First-principles data

## CdTe, scandium on the cadmium site, atoms exchanged with reservoirs of the pure elements
r2SCAN+rVV10 with HSE06 band edges results
remark: not checked against measurements
formation energy with Fermi level in mid gap: -1.53 eV
most stable charge with Fermi level in mid gap: 1 e

## amorphous multicomponent oxide with In, Ga and Zn cations in a mole ratio of 3:2:1, In atom (bonded to 5 O; 3.62 Å from the defect) at an O vacancy with one H 2.9 Å away (charge -1; as H on metal; the missing O was bonded to 1 In, 1 Ga and 2 Zn; the metals nearest to the vacant site are Ga at 1.7 Å, In at 1.9 Å, Zn at 2.2 Å, Zn at 2.3 Å and In at 3.6 Å)
LAK on r2SCAN geometries results
remark: such values missed their lab check, which had only other elements; a learned potential made the glass; it may ionize in a larger cell; metals trap two of the electrons, and in HSE06 such forms are almost never as stable as charge +1
quadrupole coupling C_Q of ¹¹⁵In: -196 MHz

## CH3C(CH2)O* → CH3C(CH)O* + H* on Pt(111)
r2SCAN+rVV10//rev-vdW-DF2 results
remark: the same calculation in rev-vdW-DF2 missed its lab check
activation barrier from the adsorbed reactant: 0.51 eV

## hydrogen interstitial defect in a-In-Ga-O, In/Ga = 1/2, 180-atom supercell, sample 2
HSE06 + transition-state theory with r2SCAN prefactors results
remark: a learned potential made the glass; the activation energy is too high, to judge by measurements
log10 of the defect's diffusivity in cm²/s (charge +1, at 100 °C): -16.8
log10 of the defect's diffusivity in cm²/s (charge +1, at 200 °C): -13.6
log10 of the defect's diffusivity in cm²/s (charge +1, at 300 °C): -11.6
log10 of the defect's diffusivity in cm²/s (charge +1, at 400 °C): -10.2

## vapor-phase ligand metathesis of Ti(CH3)Cl3 with Al(C2H5)3 giving Ti(C2H5)(CH3)Cl2 and Al(C2H5)2Cl
ωB97M-V//ωB97X-D3(BJ) results
remark: not checked against measurements
reaction enthalpy at 298 K: -12.7 kJ/mol
Gibbs energy of reaction at 100 °C and 1 bar: -19.3 kJ/mol
Gibbs energy of reaction at 200 °C and 1 bar: -21.0 kJ/mol
Gibbs energy of reaction at 300 °C and 1 bar: -22.8 kJ/mol
Gibbs energy of reaction at 400 °C and 1 bar: -24.5 kJ/mol

## 2H-WSe2 (P63/mmc), tantalum–hydrogen defect pair (Ta_W–H_i), 2H polytype, at the measured lattice, charge 0, C2v symmetry, local vibrational mode: the 3rd highest of 3
DFT-r2SCAN results
share of the mode's kinetic energy (on the defect's H): 0.99
angle of the motion from the c axis (for the defect's H): 0 degrees

## the reaction Hf(MeCp)(NH3)* → Hf(MeCp)(NH2)* + H* on Hf/N-terminated HfN(100)
rev-vdW-DF2 results
remark: the barrier may be too low, as DFT didn't follow the whole path
N-H distance in the transition state (breaking bond): 1.22 Å
magnitude of the transition state's imaginary frequency (rigid slab): 1032 cm-1
net Bader charge on the adsorbate in the transition state: 0.00 e
zero-point correction to the forward barrier: -0.15 eV

## clean m-HfO2(-111), Cl atom (bonded to Hf of the surface) of reacted NbCl5 (split into Cl4Nb (on Hf and O) and Cl (on Hf)), coverage = 0.76/nm2
HSE06 ΔSCF on r2SCAN+rVV10 geometries results
remark: its lab check passed, but had no case like this; other products may be lower
core-level Cl 2p3/2 binding energy (from the vacuum level of the adsorbate-free surface, calibrated to one measured line): 202.63 eV

## AlN, rhenium on the aluminum site, charge +4, atom: Al with 4 N at 1.85 to 2.07 Å, 3.2 Å from the defect
PBEsol ΔSCF on r2SCAN geometries results
remark: such values missed their lab check, which had only other elements
core-level Al 2p binding-energy shift (relative to the perfect crystal): 2.11 eV

## monoclinic ZrO2 (P21/c), chlorine–tantalum defect pair (Cl_O–Ta_Zr), charge +1, spin 1/2, on the O site with 3 Zr at a mean 2.09 Å, about C1 symmetry, nucleus: Zr with 7 O at 2.04 to 2.25 Å, 3.34 Å from the atom with the most spin
PBEsol on HSE06 geometries results
net spin on the atom (in its Voronoi cell): 0.026 electrons

## hydrolytic cleavage of the silicon–oxygen bond of the SiO2 model compound SiF3-OSi(OH)3 by H3O⁺ in aqueous acid, 4 extra explicit H2O, [etchant] = 1 M, associative pathway
B3LYP-D4/C-PCM results
remark: this method missed its lab check; probably too high, as the hydronium must stay beside the bond
Gibbs energy rise at 25 °C (between the two points that set ωB97M-V's barrier): 41.3 kJ/mol

## H-doped Cu(110) (one substitutional dopant, site 3.7 Å below the surface), vacancy formation included, H at the side of the vacancy
rev-vdW-DF2 results
height of H above the clean surface's top atoms: -2.49 Å
displacement of H from the lattice site: 1.73 Å
distance from H to the nearest Cu: 1.81 Å
Bader charge of H: -0.21 e
largest displacement of a host atom: 0.06 Å